r²SCAN run on MgC2 (space group P4_2/mnm, #136) finished: mean atomic volume = 13 Å^3/atom
r²SCAN run on CrB-type YSi(010) (remark: on (010), next to Si and Y) finished: Ea(H2* dissociation, r2SCAN) = 0.41 eV, Ea(H2(g) dissociative adsorption, r2SCAN) = 0.24 eV, H2 dissociated-state energy with the fragments next to each other (r2SCAN meta-GGA) = -0.30 eV, energy of the H2 dissociation transition state with the r2SCAN functional = 0.24 eV
r²SCAN run on Lu6PtGe2Si8 (space group Pmm2, #25) finished: bulk modulus B0 = 102 GPa
r²SCAN run on GeTa2O6 (space group P-1, #2) finished: theoretical band gap Eg = 2.6 eV
HSEsol run on Cs6Ta5SbSi6S30 (space group P1) finished: net spin moment = 0.0 μB per atom
r²SCAN run on LaSiTe3 (space group R-3, #148) finished: clamped-ion permittivity ε∞ computed with the r2SCAN functional = 7.74
r²SCAN run on TaNi13Pd2Al4 (space group P4_2/m, #84) finished: crystallographic density Dx = 9.01 g/cm^3, energy relative to the most stable decomposition products = 45 meV/atom, cohesive energy Ec = 4.97 eV per atom, electronic density of states at the Fermi level N(EF) = 0.57 per eV per atom
r²SCAN run on MnRh2Ga2Al2 (space group P4mm), (001) surface (remark: on the second side of (001), next to Ga and Mn) finished: H2 dissociated-state energy with the fragments next to each other (r2SCAN meta-GGA) = -0.92 eV
derived from HSE06, and from the study of doping limits (r²SCAN, against HSE06's band edges) run on AlSi29C29N (space group P31m, #157) finished: width of the Fermi-level window between the doping limits = 0.46 eV
r²SCAN+U+rVV10 run on Ni4MnRe2As4TeO26 (space group P3) finished: energy relative to the most stable decomposition products = 21 meV/atom
r²SCAN run on ZnAl2GeN4 (space group Pmn2_1, #31) finished: net spin moment = 0.0 μB per atom
r²SCAN+rVV10 run on Ni4Ge3Si(10-3) (space group P2_1/m, #11), non-spin-polarized finished: E_vac − EF = 4.7 eV
r²SCAN run on Tc9Al8Ge10 (space group I4mm, #107) finished: bulk modulus B0 = 189 GPa
r²SCAN run on Ag12RuO4(PO4)3 (space group F222, #22) finished: maximum local magnetic moment = 1.23 Bohr magnetons, volume magnetization μ0M = 0.08 T
r²SCAN run on SnSiO4 (space group Cc, #9) finished: theoretical band gap Eg = 3.2 eV
r²SCAN run on Sr2ZrTiN4 (space group P4mm) finished: net spin moment = 0.0 μB per atom